Computed values

rev-vdW-DF2//r2SCAN+rVV10 predicts that the etch step *InF3 + HF(g) → *InF3-F + H (on 1 O) (HF splitting its H-F bond) on fluorinated bixbyite In2O3(111), with 10.1 F per nm² (at a site with one In that starts bonded to O at 2.09, O at 2.17, O at 2.29, F at 2.11, F at 2.16 and F at 2.24 Å, 1.78 nm² cell) (remark: not checked against measurements; a surface atom is also pulled from its site; the surface has many forms, and lower ones may exist) has an energy of the product state with respect to the non-interacting reactants of -0.14 eV.
DFT (r2SCAN) predicts that interstitial H next to interstitial H in alpha-quartz GeO2 [P3121] (charge 0, atom: O with 2 Ge at 1.74 to 1.75 Å, 2.2 Å from the defect) has a ground-state Bader charge of O of -1.27 e and a change in O Bader charge relative to the perfect crystal of -0.01 e.
HSE06 + one-dimensional multiphonon theory predicts that Mg on Hf's site next to interstitial H in monoclinic HfO2 [P21/c] (net spin 1 μB at charge -2 and 0 μB at charge -3, in a metastable form at charge -2) (remark: one charge is never the lowest (negative U); the pair isn't bound at some charges; one vibration describes it poorly; the host also self-traps holes; other routes probably dominate; such values missed their lab check badly, and real capture can be far faster) has a direct non-radiative multiphonon capture cross-section for holes at room temperature, defect initially in charge state -3 of 8e-20 cm², a direct non-radiative multiphonon capture cross-section for holes at 150 K, defect initially in charge state -3 of 5.3e-20 cm², a direct non-radiative multiphonon capture cross-section for holes at 450 K, defect initially in charge state -3 of 2.4e-19 cm², a hole capture coefficient C<sub>p</sub> at room temperature by direct multiphonon capture, initial charge state -3 of 5.3e-13 cm³/s and an E<sub>a</sub>(σ<sub>p</sub>) near 300 K, q = -3 before capture of 0.05 eV.
optB88-vdW//rev-vdW-DF2 predicts that the reaction SiH4* → SiH3* + H* on Si-terminated IrSi(011) (axes b < a < c) precovered with 2.5 CH2CHCH2 per nm² (1.57 nm² cell) (remark: the same calculation in rev-vdW-DF2 missed its lab check on clean surfaces' barriers; any barrier to entering the layer is left out) has an apparent activation energy relative to the gas-phase reactant of -0.15 eV.
PBEsol (partly with r2SCAN force constants) + T-matrix and Boltzmann transport gives Co on In's site in ZnInGaO4 [R3m] (ordered model, neutral, 1e20 defects/cm³) (remark: the same calculation in r2SCAN missed its lab check; the real, disordered material conducts heat much less well) a mean phonon-defect scattering rate at 3 THz (mass perturbation only) of 11 ns⁻¹.
r2SCAN+rVV10 gives polar orthorhombic ZrO<sub>2</sub> (space group Pca2_1) with 6.25% of the cations replaced by Al and 3.12% of the anions replaced by H (stress-free, one quasi-random Zr30Al2O62H2 cell) an ECN of Al of 5.7, an average bond length l<sub>av</sub> of Al of 1.942 Å, an ECN of Zr of 6.6, an average bond length l<sub>av</sub> of Zr of 2.134 Å, an ECN of O of 3.3 and an average bond length l<sub>av</sub> of O of 2.121 Å.
hybrid DFT (HSE06) gives the S–Ga complex (S<sub>Si</sub>–Ga<sub>Si</sub>) in c-elemental silicon (in its lowest form at each charge) a relaxation volume in charge state +1 with the Fermi level at the valence band maximum of 2.9 Å^3, a charge-state +1 relaxation volume, Fermi level pinned to the conduction band edge of 0.1 Å^3, a dE_f/dε_∥ ((001) biaxial strain, tension positive, charge state +1, E<sub>F</sub> = E<sub>VBM</sub>) of -22 meV/%, a strain derivative of the defect formation energy for uniaxial stress along [110] (tensile strain positive), charge state +1, E<sub>F</sub> at the VBM, minimum over defect orientations of -13 meV/% and an upper limit over orientations of the formation energy vs. tensile strain slope, uniaxial stress along [110], charge +1, Fermi energy at the valence band edge of -8 meV/%.
harmonic transition-state theory on rev-vdW-DF2 predicts that the reaction IrCp(CO)2* → Ir(cyclo[CCHCHCHCH])(CO)2* + H* on Ir(211) precovered with 7.7 CO per nm² (1.82 nm² cell) (remark: this method missed its lab check on clean surfaces' barriers; an adsorbate's ring lies on the surface, and has nearly left its metal; an adsorbed state may be short-lived; may be too fast, as any rise to the separated fragments isn't counted) has a log₁₀ of the forward rate constant k<sub>f</sub> (s⁻¹) at 200 °C of 4.8, a log₁₀ of the forward rate constant k<sub>f</sub> (s⁻¹) at 300 °C of 6.3 and a log₁₀ of the forward rate constant k<sub>f</sub> (s⁻¹) at 400 °C of 7.4.
HSE06 on r2SCAN geometries predicts that a Zn atom (bonded to 4 O; 3.98 Å from the defect) at an O vacancy holding one H (charge +1; as H on metal; the missing O was bonded to 4 Zn; nearest metals Zn at 1.7 Å, Zn at 1.9 Å, Zn at 2.1 Å, Zn at 2.4 Å and Zn at 3.4 Å) in a-GaZnO (Ga:Zn = 1:2) (remark: such values missed their lab check; a learned potential made the glass) has a C_Q(⁶⁷Zn) of 34.7 MHz.
LAK on r2SCAN geometries gives an In atom (neighbours O at 2.16, 2.17, 2.20, 2.27, 2.33 and 2.33 Å; nearest metal In at 3.31 Å; 2.8 Å from the defect) at interstitial H (charge +1; as a hydroxyl; nearest metals In at 2.7 Å, In at 2.7 Å, In at 2.8 Å, Ga at 3.1 Å and In at 3.5 Å) in amorphous In-Ga oxide (In:Ga = 3:1) (remark: such values missed their lab check, which had only other elements; a learned potential made the glass) a ¹¹⁵In NMR quadrupolar coupling parameter C_Q of 158 MHz and an asymmetry parameter of the nuclear quadrupole interaction of 0.51.
PBE0-D3(BJ)//ωB97X-D3(BJ) predicts that the gas-phase abstraction reaction of SnCl<sub>4</sub> with GeH<sub>3</sub> to give SnCl<sub>3</sub> and GeH<sub>3</sub>Cl (remark: the same calculation in ωB97M-V missed its lab check on activation energies) has an enthalpy barrier at 298 K with respect to the free reactants on the doublet potential energy surface of -6.9 kJ/mol.
RPBE gives Mo(110)-supported Nb5 cluster (lowest form found, unreacted with the surface) (remark: the same calculation in r2SCAN+rVV10 missed its lab check) a binding energy per atom relative to isolated adatoms (positive = bound) of 0.48 eV, a ΔE for detaching one adatom to infinite separation on the surface of 0.36 eV, an energy per atom relative to the bulk metal of 0.21 eV, an energy released per atom on forming the adsorbed cluster from free gas-phase atoms (positive if exothermic) of 6.18 eV and an energy to split into supported clusters of 3 and 2 atoms of 0.72 eV.
HSE06 ΔSCF on r2SCAN+rVV10 geometries predicts that a Cl atom (in Cl2HSi; bonded to Si; one of 2 alike) of reacted SiHCl3 (split into Cl2HSi (on O) and Cl (on Al)) on amorphous Al2O3 with 7.2 F per nm² (coverage 0.90 per nm²) (remark: its lab check passed, but had no case like this; one small patch, and a learned potential made the glass; the surface is metastable, as it has a lower form; other products may be lower) has a Cl 2p3/2 core-level binding energy (CLBE, from the surface's pre-adsorption vacuum level, aligned to one measured peak) of 206.14 eV.
PBEsol on HSE06 geometries predicts that Be on C's site next to Si on C's site in C [Fd-3m] (charge -1, spin 1/2, about C3v symmetry, nucleus: C with 3 C at 1.52 Å and 1 Si at 1.75 Å, 1.75 Å from the atom with the most spin, mean of 3 alike) has an A<sub>iso</sub>(¹³C) of 8.76 MHz, a dipolar ¹³C hyperfine coupling constant T (A∥ = a<sub>iso</sub> + 2T) of 2.19 MHz and a ∫(ρ↑ − ρ↓) dV over the atom's Voronoi cell of 0.018 electrons.
DD-r2SCAN predicts that the H–vacancy complex (H<sub>i</sub>–V<sub>Si</sub>) in zinc-blende Si<sub>0.5</sub>Ge<sub>0.5</sub> (an ordered alloy, net spin 0 μB at charge +1 and 1 μB at charge 0) (remark: such values missed their lab check) has an E<sub>em</sub> for electron capture at q = +1 (vertical, if radiative) of 0.96 eV and an optical ionization energy (vertical) for hole detrapping from charge +1 of 0.13 eV.
HSE06 on r2SCAN geometries gives a Zn atom (bonded to 4 O; 2.10 Å from the defect) at an O vacancy (charge +2; the missing O was bonded to 2 Ga and 2 Zn; nearest metals Zn at 2.1 Å, Ga at 2.5 Å, Zn at 2.5 Å, Ga at 3.3 Å and Ga at 3.3 Å) in non-crystalline In–Ga–Zn oxide with [In]:[Ga]:[Zn] = 1:3:6 (remark: such values missed their lab check; a learned potential made the glass; includes a lasting rearrangement of the glass; the sign means little, as η is near 1) a C_Q(⁶⁷Zn) of -24.6 MHz.